First-principles data

At the PBEsol level, Pu$_{3}$Ge [#99] shows a ΔH$_{f}$ of -0.60 eV/atom.
According to WC, LaVO3 [Imma] has a magnetization M of 0.00 μ_B/atom.
According to PBEsol, Pb$_{2}$SrTe$_{3}$ [#71] has a ρ$_{calc}$ of 7.098 g/cm³, a mean nearest-neighbour distance of 3.236 Å, a lattice parameter a of 4.605 Å, a cell length b of 6.494 Å, a length of lattice vector c of 13.85 Å and a mean distance between the lead site and the 6 closest atoms of 3.243 Å.
At the HSE06 level, Sr$_{3}$GeO [#62] (+2.4% uniaxial strain along [010]) (remark: doubtful: the k-mesh, or the interpolation on it, may be too coarse) shows a calculated energy band gap of 0.75 eV.
According to PBEsol, YLiCs$_{2}$I$_{6}$ [#225] (+1% uniaxial strain along [110]) has a calculated direct band gap of 2.893 eV.
According to PET-OMat-S (machine-learned potential), CdS$_{2}$O$_{7}$ [#2] has a B$_{0}$ of 26 GPa.
At the LDA level, Ge3TeSSe4 [P3m1] (on the lattice of Pt3TeSSe4) (remark: doubtful: it relaxed to a cell whose proportions differ from the given one's by over 8%) shows a density of states within about 0.2 eV of the Fermi energy of 0.448 states/eV per atom.
According to SevenNet-l3i5 (machine-learned potential), AgNb$_{2}$ [#129] (remark: without LO-TO splitting) has a highest optical phonon frequency at Γ of 229 cm⁻¹.